Simulation summary

| Compound | Space group | Functional | Highest phonon frequency calculated with r2SCAN [cm^-1] | Lowest r2SCAN vibrational frequency among modes that double the unit cell (negative for an imaginary mode) [cm^-1] | First phonon band gap edge ratio from r2SCAN (upper/lower, 1 when there is no gap) | r2SCAN rms vibrational amplitude of Zn per Cartesian direction at 0 K [Å] | Average vibrational frequency of Zn (r2SCAN) [cm^-1] | Zn-sublattice mean force constant at the r2SCAN level [N/m] |
|---|---|---|---|---|---|---|---|---|
| Fe2 Ir2 Si1 Ti2 Zn1 | P4̄m2 | r2SCAN, harmonic | 412 | 87 | 1 | 0.0373 | 202 | 166 |